crystal  case  theory  remark  result
α-cristobalite SiO$_{2}$ (101) with silanol number α$_{OH}$ = 4.9 nm⁻² (single silanols)  Hf atom (in C8H21HfN2S; bonded to 2 N and S, and to 2 O of the surface) of the adsorbed product of the step O-Hf(NEt2)3* + H2S → O-Hf(NEt2)2(SH)* + HNEt2 (earlier: Hf(NEt2)4 binds at O-H and loses NEt2 as HNEt2), 0.61 nm⁻² coverage  HSE06 ΔSCF on r²SCAN+rVV10 geometries  not checked against measurements; the product may have lower forms; less sure for a transition metal in a compound  core-level Hf 4f7/2 binding-energy shift (relative to Hf bonded to 4 N in gaseous Hf(NEt2)4) 0.93 eV
monoclinic HfO$_{2}$(001) after fluorination, with 7.6 F atoms/nm² in bridge sites  surface Hf atom (bonded to 4 O and 2 F, and to O of the adsorbate; 1.0 Å below the adsorbate-free surface's top heavy atom) beside intact adsorbed RuO4, 0.95 nm⁻² coverage  PBEsol ΔSCF on r²SCAN+rVV10 geometries  its lab check passed, but had no case like this; one of several forms of this termination; the surface is metastable, as it has a lower form; less sure for a transition metal in a compound  binding energy offset of the hafnium 4f7/2 photoemission peak from the substrate's own peak 0.14 eV